Rh-site Ir (Ir(Rh)) (13-fold site) in Rh3 Sc2 Y1 [#123] (1 of 12 replaced) was studied in r2SCAN+D3(BJ), where its electronic DOS in a window of about ±0.4 eV centered on the Fermi energy equals 0.396 states/eV per atom.
Within r2SCAN meta-GGA, Y2Au3Al4Sn [P-4m2] is found to have an electronic DOS in a window of about ±0.4 eV centered on the Fermi energy of 0.289 states/eV per atom.
P-site Sb (Sb(P)) (8-fold site) in Mg1 P3 Rh4 Y2 [#21] (1 of 9 replaced) was studied in GGA-PBEsol (remark: doubtful: it relaxed to a cell whose proportions differ from the given one's by over 8%), where its electronic DOS in a window of about ±0.4 eV centered on the Fermi energy equals 0.470 states/eV per atom.
Al-site Hg (Hg(Al)) (site 5 of 5) in Al9 Ni2 [#14] (1 of 36 replaced) was studied in MS1, where its electronic DOS in a window of about ±0.4 eV centered on the Fermi energy equals 0.314 states/eV per atom.
Ti5VPb2O [Cm] was studied in SCAN, where its electronic DOS in a window of about ±0.4 eV centered on the Fermi energy equals 0.850 states/eV per atom.
A neutral La vacancy defect (Vac(La)) (site 2 of 2) in La3 Pt2 Si4 [#12] (cell size N_atoms = 27) was studied in HSE06 hybrid DFT, where its electronic DOS in a window of about ±0.4 eV centered on the Fermi energy equals 0.467 states/eV per atom.
Within GGA-PBEsol, Co1 Ir2 Sc3 [#65] is found to have an electronic DOS in a window of about ±0.4 eV centered on the Fermi energy of 0.348 states/eV per atom, a spin polarization near EF of 14.01 %, an isotropic shear modulus μ (Hill approximation) of 76.11 GPa, a Young's modulus E in the Hill approximation of 197.5 GPa, a maximum local spin moment of 0.578 μ_B and a polycrystalline Poisson's ratio ν (Hill average) of 0.297.
Within GGA-PBEsol, S-site Se (Se(S)) (next to 3 W) in a sheet of S8 Sn1 Ta1 W2 (1 of 32 replaced) is found to have an electronic DOS in a window of about ±0.4 eV centered on the Fermi energy of 0.298 states/eV per atom.
C2 Ta3 Zn1 [#194] was studied in GGA-PBEsol, where its electronic DOS in a window of about ±0.4 eV centered on the Fermi energy equals 0.385 states/eV per atom.
Cu2 Ti1 [#227] was studied in HSE06 hybrid DFT, where its electronic DOS in a window of about ±0.4 eV centered on the Fermi energy equals 0.430 states/eV per atom, its spin polarization near EF equals -2.46 % and its maximum local spin moment equals 1.702 μ_B.
CoPtNi2Si2 [P4mm] was studied in SOGGA, where its electronic DOS in a window of about ±0.4 eV centered on the Fermi energy equals 0.678 states/eV per atom.
Heusler UNi2Sn was studied in HSEsol (remark: doubtful: a missing or small moment may come from starting with too little spin, or none), where its electronic DOS in a window of about ±0.4 eV centered on the Fermi energy equals 0.465 states/eV per atom.
Pt-site Ir (Ir(Pt)) in Co1 Ni2 Pt1 [#99] (1 of 8 replaced) was studied in optPBE-vdW, where its electronic DOS in a window of about ±0.4 eV centered on the Fermi energy equals 1.403 states/eV per atom, its spin polarization near EF equals -49.82 %, its total spin moment per cell equals 25.93 μ_B and its maximum local spin moment equals 1.748 μ_B.
Mo-site Ga (Ga(Mo)) in WC-type MoC (1 of 18 replaced) was studied in rev-vdW-DF2, where its electronic DOS in a window of about ±0.4 eV centered on the Fermi energy equals 0.305 states/eV per atom.
Sc3MnAl3Si2 [P31m] was studied in GGA-PBEsol (remark: not the ground state), where its electronic DOS in a window of about ±0.4 eV centered on the Fermi energy equals 0.528 states/eV per atom, its spin polarization near EF equals -45.61 % and its maximum local spin moment equals 1.633 μ_B.
Within r2SCAN meta-GGA, a neutral C vacancy defect (Vac(C)) (site 4 of 5) in C5 Mo2 Si2 Ta1 [#156] (cell size N_atoms = 40) is found to have an electronic DOS in a window of about ±0.4 eV centered on the Fermi energy of 0.475 states/eV per atom.
Within r2SCAN meta-GGA, O-site S (S(O)) (5-fold site) in Ba2 O6 Y1 Zr1 [#12] (1 of 18 replaced) is found to have an electronic DOS in a window of about ±0.4 eV centered on the Fermi energy of 0.838 states/eV per atom.
Ni-site Pd (Pd(Ni)) in H4 Na2 Ni1 [#139] (1 of 9 replaced) was studied in HSE12, where its electronic DOS in a window of about ±0.4 eV centered on the Fermi energy equals 0.116 states/eV per atom.
A neutral Ti vacancy defect (Vac(Ti)) in Pd3 Ti1 [#139] (cell size N_atoms = 32) was studied in GGA-PBEsol, where its electronic DOS in a window of about ±0.4 eV centered on the Fermi energy equals 0.764 states/eV per atom.
Sn-site As (As(Sn)) in Ca1 Pt1 Sn1 [#157] (1 of 9 replaced) was studied in r2SCAN+SOC, where its electronic DOS in a window of about ±0.4 eV centered on the Fermi energy equals 0.425 states/eV per atom.
Ag-site In (In(Ag)) (next to 7 Ag and 6 Cu) in Ag5 Cu3 [#25] (1 of 20 replaced) was studied in r2SCAN meta-GGA, where its electronic DOS in a window of about ±0.4 eV centered on the Fermi energy equals 0.280 states/eV per atom.
Within GGA-PBEsol, MgZr3Ir2NiGa2 [Amm2] is found to have an electronic DOS in a window of about ±0.4 eV centered on the Fermi energy of 0.563 states/eV per atom.
B2 TiRu [#221] was studied in r2SCAN+rVV10+SOC, where its electronic DOS in a window of about ±0.4 eV centered on the Fermi energy equals 0.250 states/eV per atom.
Ag1 Sr4 [#166] was studied in BEEF-vdW, where its electronic DOS in a window of about ±0.4 eV centered on the Fermi energy equals 1.032 states/eV per atom.